Relaxed structures from a DFT study of SiMe3(NMe2) adsorbed on amorphous Ta2O5 with 4.7 OH per nm²

They can include metastable forms and reference structures, such as a clean host or a free molecule. Learned potentials proposed many of the starting structures, and made any amorphous part.

A slab (C5H27NO66SiTa24), relaxed in r2SCAN+rVV10 with the first 49 atoms held:
124
Lattice="11.1278 0 0 -0.443 11.4116 0 0 0 33" pbc="T T F"
H 3.724 9.519 5
H 2.882 7.387 5.176
O 2.842 9.295 5.318
O 2.924 6.495 5.567
H 0.595 9.244 5.573
H 1.855 0.684 6.546
O 0.745 9.534 6.479
H 6.773 5.905 6.679
O 9.882 7.999 6.74
O 7.698 6.181 6.752
O 4.599 10.291 6.785
O 2.536 0.328 7.125
O 4.84 5.154 7.054
Ta 2.679 9.712 7.248
Ta 3.183 6.081 7.387
O 7.596 0.341 7.471
O 9.711 10.951 7.577
H 5.228 4.593 7.747
O 1.61 5.16 7.701
O 10.525 2.332 7.774
O 10.202 5.142 7.752
Ta 9.133 6.652 7.841
O 3.209 7.957 7.753
Ta 5.841 0.005 8.033
O 1.934 2.64 7.963
Ta 10.502 9.309 8.037
O 4.866 1.625 8.154
Ta 9.224 1.087 8.33
Ta 0.371 3.85 8.551
O 7.918 2.576 8.663
O 1.227 9.525 8.707
Ta 3.028 1.444 8.814
O 8.508 8.423 8.819
O 3.427 10.754 8.916
O -0.254 7.551 9.128
O 3.652 5.793 9.381
O 8.093 5.995 9.474
O 5.946 4.169 9.618
O 5.814 10.594 9.649
Ta 7.89 4.029 9.814
O 9.86 3.814 9.904
O 9.649 0.663 10.041
O 5.704 8.032 9.97
O 10.435 9.963 10.014
O 1.763 1.004 10.234
O 3.557 2.826 10.165
O 1.224 3.877 10.188
Ta 7.494 7.897 10.373
O 2.809 8.551 10.393
Ta 0.814 8.431 10.546
Ta 4.332 4.617 10.55
Ta 4.351 9.561 10.653
Ta -0.204 11.406 11.207
O 1.23 6.762 11.417
O -0.047 2.035 11.537
O 7.729 9.409 11.461
O 8.013 3.528 11.592
Ta 1.964 2.687 11.703
O 10.215 8.107 11.732
O 0.978 9.963 11.735
O 3.678 11.138 11.662
O 5.387 5.499 11.891
Ta 10.057 3.599 11.957
O 2.943 4.572 11.958
O 9.972 5.44 11.976
O 7.71 6.817 12.003
O 4.87 8.958 12.346
O 1.589 0.84 12.691
O 9.733 11.11 12.706
O 3.521 2.263 12.767
O 0.8 3.928 12.807
Ta 1.774 5.828 13.001
Ta 9.677 7.007 13.087
O 3.14 7.097 13.196
Ta 8.245 10.123 13.152
O 6.774 11.284 13.246
Ta 3.382 0.369 13.267
Ta 6.527 5.912 13.317
O 9.445 3.143 13.74
O 0.175 6.644 13.915
O 8.663 8.455 13.983
Ta 4.086 8.462 14.133
O 2.979 9.99 14.067
O 8.373 5.649 14.156
O 6.329 4.245 14.26
O 5.736 7.198 14.296
O 4.931 0.748 14.457
H 1.091 2.566 14.547
H 0.215 10.037 14.516
H 0.188 1.062 14.707
O 2.297 5.269 14.841
Ta 8.072 3.752 14.862
Ta 6.614 0.309 15.068
O 5.507 9.647 15.136
C 0.908 1.715 15.199
O 8.093 10.738 15.177
O 7.437 2.012 15.26
H 1.655 4.824 15.401
H 1.045 8.799 15.443
N 2.179 1.001 15.482
H 3.327 2.784 15.526
H 6.18 9.049 15.482
C 0.436 9.699 15.531
H 3.035 6.791 15.703
O 3.394 7.701 15.745
H 8.47 10.24 15.906
H 10.623 9.415 16.011
H 0.468 2.096 16.128
C 3.052 1.968 16.199
H 3.962 1.485 16.544
Si 1.32 10.998 16.536
O 8.624 4.207 16.617
H 3.669 10.22 16.688
O 6.438 0.141 16.981
H 2.526 2.393 17.063
H 8.509 3.641 17.384
C 2.858 10.393 17.392
H 10.726 0.413 17.504
H 5.56 10.839 17.451
C 0.593 0.171 17.885
H 2.648 9.437 17.876
H 3.183 11.106 18.154
H 0.966 1.039 18.434
H 0.036 10.77 18.608

A slab (C5H27NO66SiTa24), relaxed in r2SCAN+rVV10 with the first 49 atoms held:
124
Lattice="11.1278 0 0 -0.443 11.4116 0 0 0 33" pbc="T T F"
H 3.724 9.519 5
H 2.882 7.387 5.176
O 2.842 9.295 5.318
O 2.924 6.495 5.567
H 0.595 9.244 5.573
H 1.855 0.684 6.546
O 0.745 9.534 6.479
H 6.773 5.905 6.679
O 9.882 7.999 6.74
O 7.698 6.181 6.752
O 4.599 10.291 6.785
O 2.536 0.328 7.125
O 4.84 5.154 7.054
Ta 2.679 9.712 7.248
Ta 3.183 6.081 7.387
O 7.596 0.341 7.471
O 9.711 10.951 7.577
H 5.228 4.593 7.747
O 1.61 5.16 7.701
O 10.525 2.332 7.774
O 10.202 5.142 7.752
Ta 9.133 6.652 7.841
O 3.209 7.957 7.753
Ta 5.841 0.005 8.033
O 1.934 2.64 7.963
Ta 10.502 9.309 8.037
O 4.866 1.625 8.154
Ta 9.224 1.087 8.33
Ta 0.371 3.85 8.551
O 7.918 2.576 8.663
O 1.227 9.525 8.707
Ta 3.028 1.444 8.814
O 8.508 8.423 8.819
O 3.427 10.754 8.916
O -0.254 7.551 9.128
O 3.652 5.793 9.381
O 8.093 5.995 9.474
O 5.946 4.169 9.618
O 5.814 10.594 9.649
Ta 7.89 4.029 9.814
O 9.86 3.814 9.904
O 9.649 0.663 10.041
O 5.704 8.032 9.97
O 10.435 9.963 10.014
O 1.763 1.004 10.234
O 3.557 2.826 10.165
O 1.224 3.877 10.188
Ta 7.494 7.897 10.373
O 2.809 8.551 10.393
Ta 0.811 8.429 10.539
Ta 4.323 4.612 10.552
Ta 4.386 9.505 10.605
Ta -0.206 11.398 11.222
O 1.219 6.762 11.4
O 7.695 9.378 11.471
O 3.814 11.211 11.498
O -0.023 2.022 11.579
O 8.017 3.502 11.585
Ta 1.964 2.716 11.72
O 10.194 8.084 11.682
O 0.972 9.969 11.746
O 2.911 4.609 11.946
O 5.358 5.519 11.895
Ta 10.048 3.59 11.962
O 9.967 5.422 12
O 7.685 6.796 12.002
O 4.807 8.97 12.342
O 3.604 2.317 12.671
O 9.689 11.141 12.694
O 1.683 0.876 12.788
O 0.798 3.917 12.852
Ta 1.727 5.846 13.014
Ta 3.571 0.413 13.075
Ta 9.624 7.034 13.057
O 6.6 11.283 13.12
O 3.042 7.159 13.248
Ta 8.157 10.215 13.191
Ta 6.471 5.952 13.331
O 9.407 3.174 13.744
O 0.129 6.698 13.908
O 8.65 8.49 13.937
O 2.917 10.088 13.995
Ta 4 8.546 14.138
O 8.324 5.684 14.178
O 6.285 4.27 14.25
O 5.632 7.223 14.296
O 4.892 0.783 14.447
H 0.331 10.731 14.601
O 2.303 5.277 14.829
H 0.044 8.992 14.815
Ta 8.027 3.788 14.855
Ta 6.649 0.309 15.031
H 10.651 1.556 15.094
O 5.444 9.67 15.129
O 7.987 10.773 15.083
O 7.416 2.038 15.257
H 1.858 4.54 15.254
C 0.269 9.925 15.328
H 6.14 9.077 15.439
H 1.24 1.624 15.471
H 2.925 6.954 15.774
O 3.27 7.866 15.782
H 1.219 9.805 15.845
H 9.413 10.412 15.803
C 0.241 1.664 15.911
H 0.097 2.663 16.336
N 10.32 10.225 16.319
H 9.743 8.216 16.542
O 8.561 4.216 16.635
O 6.353 0.159 16.945
Si -0.009 0.387 17.226
C 10.061 9.042 17.178
H 5.462 10.816 17.332
H 8.326 3.638 17.366
H 1.935 11.238 17.621
H 8.698 0.701 17.684
H -0.153 8.765 17.702
H 9.272 9.275 17.891
C 1.516 0.08 18.242
C 9.621 0.722 18.27
H 9.721 1.716 18.716
H 1.768 0.995 18.784
H 0.936 10.701 18.983
H 9.513 0.014 19.094

A slab (C5H27NO66SiTa24), relaxed in r2SCAN+rVV10 with the first 49 atoms held:
124
Lattice="11.1278 0 0 -0.443 11.4116 0 0 0 33" pbc="T T F"
H 3.724 9.519 5
H 2.882 7.387 5.176
O 2.842 9.295 5.318
O 2.924 6.495 5.567
H 0.595 9.244 5.573
H 1.855 0.684 6.546
O 0.745 9.534 6.479
H 6.773 5.905 6.679
O 9.882 7.999 6.74
O 7.698 6.181 6.752
O 4.599 10.291 6.785
O 2.536 0.328 7.125
O 4.84 5.154 7.054
Ta 2.679 9.712 7.248
Ta 3.183 6.081 7.387
O 7.596 0.341 7.471
O 9.711 10.951 7.577
H 5.228 4.593 7.747
O 1.61 5.16 7.701
O 10.525 2.332 7.774
O 10.202 5.142 7.752
Ta 9.133 6.652 7.841
O 3.209 7.957 7.753
Ta 5.841 0.005 8.033
O 1.934 2.64 7.963
Ta 10.502 9.309 8.037
O 4.866 1.625 8.154
Ta 9.224 1.087 8.33
Ta 0.371 3.85 8.551
O 7.918 2.576 8.663
O 1.227 9.525 8.707
Ta 3.028 1.444 8.814
O 8.508 8.423 8.819
O 3.427 10.754 8.916
O -0.254 7.551 9.128
O 3.652 5.793 9.381
O 8.093 5.995 9.474
O 5.946 4.169 9.618
O 5.814 10.594 9.649
Ta 7.89 4.029 9.814
O 9.86 3.814 9.904
O 9.649 0.663 10.041
O 5.704 8.032 9.97
O 10.435 9.963 10.014
O 1.763 1.004 10.234
O 3.557 2.826 10.165
O 1.224 3.877 10.188
Ta 7.494 7.897 10.373
O 2.809 8.551 10.393
Ta 0.813 8.428 10.547
Ta 4.332 4.616 10.55
Ta 4.349 9.568 10.652
Ta -0.202 11.405 11.205
O 1.233 6.761 11.419
O -0.049 2.033 11.535
O 7.725 9.406 11.467
O 8.009 3.525 11.591
Ta 1.961 2.688 11.703
O 10.218 8.101 11.732
O 0.98 9.963 11.731
O 3.676 11.143 11.655
O 5.388 5.495 11.891
Ta 10.051 3.593 11.958
O 2.94 4.576 11.958
O 9.97 5.433 11.971
O 7.712 6.814 12.001
O 4.888 8.98 12.351
O 1.585 0.84 12.691
O 9.74 11.102 12.707
O 3.514 2.267 12.765
O 0.795 3.926 12.808
Ta 1.772 5.825 13.005
Ta 9.675 6.998 13.085
O 3.126 7.114 13.204
Ta 8.255 10.117 13.157
O 6.798 11.316 13.242
Ta 3.377 0.366 13.267
Ta 6.53 5.907 13.316
O 9.426 3.118 13.735
O 0.171 6.625 13.918
O 8.677 8.449 13.981
O 2.97 9.987 14.043
O 8.372 5.633 14.149
Ta 4.094 8.465 14.121
O 6.324 4.236 14.261
O 5.736 7.2 14.278
O 4.928 0.758 14.447
H 0.21 10.04 14.459
H 1.149 2.591 14.551
H 0.2 1.112 14.692
O 2.316 5.268 14.838
Ta 8.061 3.732 14.862
Ta 6.606 0.285 15.047
C 0.935 1.741 15.194
O 5.461 9.692 15.174
O 8.105 10.721 15.17
O 7.429 1.998 15.304
H 1.682 4.821 15.404
H 1.052 8.794 15.367
N 2.181 0.988 15.482
C 0.429 9.683 15.468
H 3.37 2.741 15.576
H 3.088 6.804 15.725
O 3.44 7.716 15.757
H 5.849 9.22 15.92
H 10.616 9.377 15.933
H 8.392 10.128 15.869
H 0.499 2.128 16.123
C 3.068 1.918 16.229
Si 1.281 10.973 16.511
H 3.959 1.403 16.577
O 8.632 4.236 16.6
H 3.663 10.297 16.799
O 6.504 0.037 16.983
H 2.541 2.338 17.096
H 10.638 0.382 17.358
H 8.656 3.673 17.375
C 2.779 10.375 17.428
H 7.004 0.587 17.588
C 0.481 0.144 17.799
H 2.582 9.377 17.825
H 3.018 11.037 18.263
H 0.821 1.01 18.372
H -0.113 10.738 18.511

A slab (C5H27NO66SiTa24), relaxed in r2SCAN+rVV10 with the first 49 atoms held:
124
Lattice="11.1278 0 0 -0.443 11.4116 0 0 0 33" pbc="T T F"
H 3.724 9.519 5
H 2.882 7.387 5.176
O 2.842 9.295 5.318
O 2.924 6.495 5.567
H 0.595 9.244 5.573
H 1.855 0.684 6.546
O 0.745 9.534 6.479
H 6.773 5.905 6.679
O 9.882 7.999 6.74
O 7.698 6.181 6.752
O 4.599 10.291 6.785
O 2.536 0.328 7.125
O 4.84 5.154 7.054
Ta 2.679 9.712 7.248
Ta 3.183 6.081 7.387
O 7.596 0.341 7.471
O 9.711 10.951 7.577
H 5.228 4.593 7.747
O 1.61 5.16 7.701
O 10.525 2.332 7.774
O 10.202 5.142 7.752
Ta 9.133 6.652 7.841
O 3.209 7.957 7.753
Ta 5.841 0.005 8.033
O 1.934 2.64 7.963
Ta 10.502 9.309 8.037
O 4.866 1.625 8.154
Ta 9.224 1.087 8.33
Ta 0.371 3.85 8.551
O 7.918 2.576 8.663
O 1.227 9.525 8.707
Ta 3.028 1.444 8.814
O 8.508 8.423 8.819
O 3.427 10.754 8.916
O -0.254 7.551 9.128
O 3.652 5.793 9.381
O 8.093 5.995 9.474
O 5.946 4.169 9.618
O 5.814 10.594 9.649
Ta 7.89 4.029 9.814
O 9.86 3.814 9.904
O 9.649 0.663 10.041
O 5.704 8.032 9.97
O 10.435 9.963 10.014
O 1.763 1.004 10.234
O 3.557 2.826 10.165
O 1.224 3.877 10.188
Ta 7.494 7.897 10.373
O 2.809 8.551 10.393
Ta 0.811 8.43 10.541
Ta 4.326 4.614 10.553
Ta 4.38 9.509 10.612
Ta -0.208 11.403 11.219
O 1.218 6.76 11.402
O 7.699 9.402 11.462
O 3.772 11.203 11.513
O -0.039 2.03 11.561
O 8.013 3.507 11.587
Ta 1.956 2.714 11.716
O 10.198 8.093 11.697
O 0.986 9.977 11.731
O 5.365 5.523 11.891
Ta 10.044 3.591 11.972
O 2.92 4.596 11.951
O 9.96 5.428 11.998
O 7.689 6.814 11.998
O 4.814 8.989 12.346
O 3.574 2.284 12.684
O 9.692 11.122 12.693
O 1.633 0.871 12.759
O 0.794 3.921 12.844
Ta 1.74 5.841 13.011
Ta 3.485 0.374 13.081
Ta 9.646 7.027 13.07
O 3.072 7.144 13.218
Ta 8.178 10.176 13.167
O 6.651 11.288 13.194
Ta 6.476 5.962 13.331
O 9.409 3.164 13.752
O 0.146 6.687 13.91
O 8.636 8.485 13.937
O 2.89 10.061 14.008
Ta 3.991 8.528 14.148
O 8.328 5.685 14.165
O 6.279 4.295 14.262
O 5.654 7.25 14.289
O 4.83 0.775 14.464
O 2.314 5.287 14.828
Ta 8.024 3.785 14.855
Ta 6.554 0.334 15.04
H 0.037 0.55 14.986
O 5.409 9.688 15.146
O 7.973 10.737 15.137
O 7.38 2.036 15.224
H 1.825 4.612 15.305
H 0.884 10.837 15.428
H 6.112 9.101 15.455
C 0.728 0.267 15.783
H 2.943 6.889 15.752
O 3.294 7.801 15.767
H 1.412 1.109 15.937
H -0.257 8.856 15.91
H 8.562 10.371 15.925
H 9.451 7.922 16.388
O 8.55 4.23 16.617
C 10.174 8.668 16.727
O 6.371 0.174 16.959
N 9.469 9.904 17.105
H 9.016 1.368 17.199
H 8.656 3.575 17.316
H 5.502 10.835 17.377
Si 10.541 11.303 17.377
H 10.734 8.248 17.571
H 10.454 2.25 17.77
H 7.804 8.852 17.837
C 9.882 1.322 17.866
C 8.502 9.627 18.172
H 1.318 10.107 18.42
H 7.928 10.524 18.401
C 0.643 10.91 18.726
H 1.701 0.375 18.945
H 9.52 1.253 18.894
H 8.987 9.261 19.087
H 0.155 10.609 19.656

A slab (C5H27NO66SiTa24), relaxed in r2SCAN+rVV10 with the first 49 atoms held:
124
Lattice="11.1278 0 0 -0.443 11.4116 0 0 0 33" pbc="T T F"
H 3.724 9.519 5
H 2.882 7.387 5.176
O 2.842 9.295 5.318
O 2.924 6.495 5.567
H 0.595 9.244 5.573
H 1.855 0.684 6.546
O 0.745 9.534 6.479
H 6.773 5.905 6.679
O 9.882 7.999 6.74
O 7.698 6.181 6.752
O 4.599 10.291 6.785
O 2.536 0.328 7.125
O 4.84 5.154 7.054
Ta 2.679 9.712 7.248
Ta 3.183 6.081 7.387
O 7.596 0.341 7.471
O 9.711 10.951 7.577
H 5.228 4.593 7.747
O 1.61 5.16 7.701
O 10.525 2.332 7.774
O 10.202 5.142 7.752
Ta 9.133 6.652 7.841
O 3.209 7.957 7.753
Ta 5.841 0.005 8.033
O 1.934 2.64 7.963
Ta 10.502 9.309 8.037
O 4.866 1.625 8.154
Ta 9.224 1.087 8.33
Ta 0.371 3.85 8.551
O 7.918 2.576 8.663
O 1.227 9.525 8.707
Ta 3.028 1.444 8.814
O 8.508 8.423 8.819
O 3.427 10.754 8.916
O -0.254 7.551 9.128
O 3.652 5.793 9.381
O 8.093 5.995 9.474
O 5.946 4.169 9.618
O 5.814 10.594 9.649
Ta 7.89 4.029 9.814
O 9.86 3.814 9.904
O 9.649 0.663 10.041
O 5.704 8.032 9.97
O 10.435 9.963 10.014
O 1.763 1.004 10.234
O 3.557 2.826 10.165
O 1.224 3.877 10.188
Ta 7.494 7.897 10.373
O 2.809 8.551 10.393
Ta 0.818 8.428 10.54
Ta 4.331 4.612 10.552
Ta 4.375 9.523 10.601
Ta -0.21 11.41 11.213
O 1.231 6.728 11.361
O 7.729 9.415 11.452
O 3.758 11.232 11.485
O -0.059 2.036 11.557
O 7.998 3.511 11.592
Ta 1.933 2.726 11.709
O 1.005 9.993 11.71
O 10.254 8.098 11.755
O 2.918 4.605 11.944
O 5.382 5.491 11.906
Ta 10.018 3.586 12.006
O 9.963 5.434 11.98
O 7.705 6.844 12
O 4.818 9.051 12.341
O 3.539 2.302 12.707
O 9.707 11.113 12.702
O 1.608 0.879 12.752
O 0.785 3.926 12.831
Ta 1.733 5.848 12.986
Ta 3.458 0.378 13.056
Ta 9.659 6.995 13.089
O 2.985 7.271 13.155
Ta 8.204 10.146 13.151
O 6.698 11.272 13.223
Ta 6.466 5.986 13.357
O 9.432 3.194 13.781
O 0.169 6.587 13.95
O 8.674 8.482 13.969
O 2.841 10.102 14.022
O 8.326 5.705 14.125
Ta 3.948 8.566 14.118
O 5.628 7.319 14.237
O 4.789 0.794 14.447
O 6.209 4.447 14.44
H 3.368 4.697 14.667
O 2.543 5.195 14.69
Ta 8.012 3.816 14.915
Ta 6.505 0.358 15.024
H 10.555 1.301 15.051
O 7.316 2.028 15.135
O 5.36 9.719 15.158
O 7.984 10.739 15.17
H 1.165 1.425 15.292
H 0.502 3.69 15.495
H 6.034 9.1 15.463
H -0.102 11.324 15.636
C 0.248 1.001 15.705
H 3.015 6.86 15.696
O 3.319 7.785 15.749
H 8.319 10.226 15.908
C 0.694 4.046 16.504
H 0.498 5.117 16.538
O 8.607 4.117 16.556
H 1.735 3.862 16.764
O 6.362 0.202 16.954
H 9.926 3.574 17.113
H 5.487 10.847 17.337
Si 0.001 1.506 17.461
N 10.919 3.347 17.462
H 8.686 1.121 17.64
H 2.386 1.702 18.134
C 9.57 0.852 18.221
H 9.173 11.171 18.262
H 1.743 0.098 18.431
C 1.508 1.164 18.497
H 10.687 4.997 18.742
C -0.118 3.959 18.808
H 9.42 1.197 19.246
H 0.91 3.917 19.165
H 10.357 3.428 19.499
H 1.365 1.404 19.552

A slab (C5H27NO66SiTa24), relaxed in r2SCAN+rVV10 with the first 49 atoms held:
124
Lattice="11.1278 0 0 -0.443 11.4116 0 0 0 33" pbc="T T F"
H 3.724 9.519 5
H 2.882 7.387 5.176
O 2.842 9.295 5.318
O 2.924 6.495 5.567
H 0.595 9.244 5.573
H 1.855 0.684 6.546
O 0.745 9.534 6.479
H 6.773 5.905 6.679
O 9.882 7.999 6.74
O 7.698 6.181 6.752
O 4.599 10.291 6.785
O 2.536 0.328 7.125
O 4.84 5.154 7.054
Ta 2.679 9.712 7.248
Ta 3.183 6.081 7.387
O 7.596 0.341 7.471
O 9.711 10.951 7.577
H 5.228 4.593 7.747
O 1.61 5.16 7.701
O 10.525 2.332 7.774
O 10.202 5.142 7.752
Ta 9.133 6.652 7.841
O 3.209 7.957 7.753
Ta 5.841 0.005 8.033
O 1.934 2.64 7.963
Ta 10.502 9.309 8.037
O 4.866 1.625 8.154
Ta 9.224 1.087 8.33
Ta 0.371 3.85 8.551
O 7.918 2.576 8.663
O 1.227 9.525 8.707
Ta 3.028 1.444 8.814
O 8.508 8.423 8.819
O 3.427 10.754 8.916
O -0.254 7.551 9.128
O 3.652 5.793 9.381
O 8.093 5.995 9.474
O 5.946 4.169 9.618
O 5.814 10.594 9.649
Ta 7.89 4.029 9.814
O 9.86 3.814 9.904
O 9.649 0.663 10.041
O 5.704 8.032 9.97
O 10.435 9.963 10.014
O 1.763 1.004 10.234
O 3.557 2.826 10.165
O 1.224 3.877 10.188
Ta 7.494 7.897 10.373
O 2.809 8.551 10.393
Ta 0.817 8.431 10.541
Ta 4.333 4.614 10.554
Ta 4.376 9.521 10.603
Ta -0.211 11.409 11.213
O 1.237 6.736 11.373
O 7.728 9.418 11.451
O 3.759 11.226 11.491
O -0.052 2.032 11.553
O 7.998 3.515 11.59
Ta 1.941 2.723 11.706
O 1.007 9.997 11.708
O 10.254 8.1 11.753
O 2.921 4.6 11.948
O 5.384 5.484 11.911
Ta 10.026 3.587 11.992
O 9.966 5.436 11.977
O 7.704 6.844 11.999
O 4.816 9.04 12.342
O 3.547 2.297 12.702
O 9.71 11.116 12.705
O 1.609 0.881 12.771
O 0.784 3.926 12.818
Ta 1.726 5.84 12.992
Ta 3.461 0.374 13.064
Ta 9.658 6.997 13.088
Ta 8.205 10.147 13.15
O 3.011 7.226 13.184
O 6.702 11.276 13.23
Ta 6.47 5.98 13.364
O 9.432 3.167 13.756
O 0.168 6.591 13.949
O 8.669 8.481 13.966
O 2.849 10.087 14.011
O 8.335 5.699 14.115
Ta 3.959 8.555 14.123
O 5.64 7.319 14.248
O 4.787 0.785 14.461
O 6.218 4.458 14.463
H 3.338 4.717 14.719
O 2.478 5.152 14.72
H 0.167 1.934 14.894
Ta 8.036 3.807 14.901
Ta 6.509 0.357 15.035
O 7.312 2.028 15.137
O 5.365 9.713 15.158
O 7.995 10.729 15.176
H 1.161 3.338 15.343
H 6.036 9.094 15.468
C 0.744 2.394 15.694
H 2.978 6.895 15.745
O 3.321 7.804 15.767
H 8.289 10.157 15.889
H 1.55 1.724 15.998
H 9.927 0.858 16.471
O 8.73 4.077 16.504
H 1.15 5.441 16.529
H 10.162 3.23 16.573
N 10.982 2.633 16.867
O 6.383 0.189 16.962
C 10.377 1.358 17.329
H 10.722 5.716 17.334
H 5.505 10.837 17.348
C 0.625 5.388 17.485
H 2.991 3.138 17.562
H 0.02 0.721 17.763
H 9.6 1.569 18.06
Si 0.652 3.679 18.178
H 1.114 6.084 18.172
C 2.354 2.983 18.435
H 2.341 1.915 18.664
H 2.828 3.491 19.278
H 9.658 3.746 19.417
C 10.692 3.505 19.673
H 10.721 2.508 20.115
H -0.111 4.215 20.438

A slab (C5H27NO66SiTa24), relaxed in r2SCAN+rVV10 with the first 49 atoms held:
124
Lattice="11.1278 0 0 -0.443 11.4116 0 0 0 33" pbc="T T F"
H 3.724 9.519 5
H 2.882 7.387 5.176
O 2.842 9.295 5.318
O 2.924 6.495 5.567
H 0.595 9.244 5.573
H 1.855 0.684 6.546
O 0.745 9.534 6.479
H 6.773 5.905 6.679
O 9.882 7.999 6.74
O 7.698 6.181 6.752
O 4.599 10.291 6.785
O 2.536 0.328 7.125
O 4.84 5.154 7.054
Ta 2.679 9.712 7.248
Ta 3.183 6.081 7.387
O 7.596 0.341 7.471
O 9.711 10.951 7.577
H 5.228 4.593 7.747
O 1.61 5.16 7.701
O 10.525 2.332 7.774
O 10.202 5.142 7.752
Ta 9.133 6.652 7.841
O 3.209 7.957 7.753
Ta 5.841 0.005 8.033
O 1.934 2.64 7.963
Ta 10.502 9.309 8.037
O 4.866 1.625 8.154
Ta 9.224 1.087 8.33
Ta 0.371 3.85 8.551
O 7.918 2.576 8.663
O 1.227 9.525 8.707
Ta 3.028 1.444 8.814
O 8.508 8.423 8.819
O 3.427 10.754 8.916
O -0.254 7.551 9.128
O 3.652 5.793 9.381
O 8.093 5.995 9.474
O 5.946 4.169 9.618
O 5.814 10.594 9.649
Ta 7.89 4.029 9.814
O 9.86 3.814 9.904
O 9.649 0.663 10.041
O 5.704 8.032 9.97
O 10.435 9.963 10.014
O 1.763 1.004 10.234
O 3.557 2.826 10.165
O 1.224 3.877 10.188
Ta 7.494 7.897 10.373
O 2.809 8.551 10.393
Ta 0.817 8.431 10.54
Ta 4.333 4.614 10.554
Ta 4.376 9.521 10.604
Ta -0.211 11.41 11.214
O 1.237 6.735 11.371
O 7.729 9.417 11.452
O 3.759 11.226 11.492
O -0.052 2.033 11.553
O 7.998 3.514 11.59
Ta 1.941 2.722 11.707
O 1.007 9.998 11.708
O 10.255 8.1 11.754
O 2.921 4.6 11.948
O 5.384 5.487 11.909
Ta 10.025 3.587 11.993
O 9.965 5.436 11.977
O 7.705 6.845 11.999
O 4.816 9.04 12.342
O 3.546 2.296 12.702
O 9.709 11.116 12.704
O 1.608 0.881 12.772
O 0.784 3.926 12.818
Ta 1.727 5.841 12.989
Ta 3.46 0.374 13.064
Ta 9.658 6.997 13.088
O 3.012 7.228 13.18
Ta 8.205 10.147 13.151
O 6.699 11.273 13.23
Ta 6.469 5.982 13.363
O 9.431 3.17 13.757
O 0.168 6.591 13.948
O 8.669 8.482 13.967
O 2.848 10.086 14.012
O 8.333 5.7 14.116
Ta 3.958 8.554 14.123
O 5.641 7.319 14.248
O 4.786 0.784 14.46
O 6.215 4.457 14.458
H 3.334 4.716 14.717
O 2.477 5.157 14.722
H 0.151 1.954 14.935
Ta 8.031 3.807 14.9
Ta 6.508 0.356 15.035
O 7.309 2.028 15.135
O 5.364 9.712 15.16
O 7.996 10.735 15.177
H 1.136 3.379 15.34
H 6.035 9.093 15.469
C 0.735 2.438 15.716
H 2.981 6.885 15.734
O 3.319 7.797 15.764
H 8.297 10.17 15.893
H 1.554 1.786 16.023
O 8.717 4.082 16.506
H 1.049 5.535 16.462
H 9.952 0.892 16.568
H 10.151 3.266 16.601
N 10.988 2.692 16.898
O 6.382 0.189 16.962
H 10.642 5.781 17.315
H 5.504 10.837 17.349
C 10.413 1.42 17.404
C 0.559 5.486 17.436
H 2.999 3.324 17.493
H 0.074 0.805 17.837
H 9.65 1.639 18.147
H 1.053 6.21 18.09
Si 0.661 3.793 18.162
C 2.391 3.158 18.384
H 2.422 2.093 18.625
H 2.869 3.691 19.209
H 9.704 3.834 19.469
C 10.752 3.621 19.693
H 10.819 2.633 20.151
H -0.042 4.351 20.434
